First-principles data

Q: What does DFT (r2SCAN) give for Se substituting for As (site 3 of 6) in GaAl3B2As6 (P3m1) (1 in 24) (remark: doubtful)?
A: The substitution energy is 0.24 eV.